Calculated properties

| compound | symmetry | case | method | result |
|---|---|---|---|---|
| YOs4P12 | Im-3 | - | r2SCAN | Vzz(Y) 0.00 ×10²¹ V/m²; Vzz(P) -5.69 ×10²¹ V/m²; asymmetry parameter η of the P EFG tensor 0.60 |
| CaAu11Ga | C2/m, No. 12 | - | r2SCAN | volume 19 A^3/atom |
| V2Ir3Ga | P4/mmm, No. 123 | - | r2SCAN | magnitude of the V spin magnetic moment with spin-orbit coupling 0.73 μ_B |
| A15 Ti3Sb | - | - | r2SCAN | Ti–Ti nearest-neighbor distance 2.61 angstrom; first-neighbor distance r(Ti–Sb) 2.92 angstrom |
| Sr2ZnRhO6 | I4/m, No. 87 | - | r2SCAN | Vzz(Sr) -4.11 ×10²¹ V/m²; asymmetry parameter η of the Sr EFG tensor 0.00; magnitude of CQ(Sr) 30.3 MHz; highest-frequency Sr NQR line 5.05 MHz; Vzz(Zn) 1.38 ×10²¹ V/m²; asymmetry parameter η of the Zn EFG tensor 0.00 |
| Al7BN8 | Cm, No. 8 | - | r2SCAN | B/G 1.59; longitudinal acoustic velocity 11.1 km s⁻¹; transverse speed of sound 6.48 km s⁻¹; mean sound speed 7.19 km s⁻¹; Debye characteristic temperature 1000 K; glass limit of κ_lat 2.9 W/mK |
| Ca2Ir3CuSi4 | P-4m2 | - | r2SCAN | Bader volume averaged over Ca sites 12.5 Å^3; Bader volume averaged over Ir sites 26.0 Å^3; Bader volume averaged over Cu sites 14.0 Å^3; Bader volume averaged over Si sites 12.4 Å^3 |
| CaNiSb | Pnma | 121Sb Mössbauer spectrum | r2SCAN | Sb IS vs. InSb 1.84 mm/s; signed quadrupole coupling constant (QCC) of Sb -3.30 mm/s; Vzz(Sb) 7.53 ×10²¹ V/m²; asymmetry parameter η of the Sb EFG tensor 0.20 |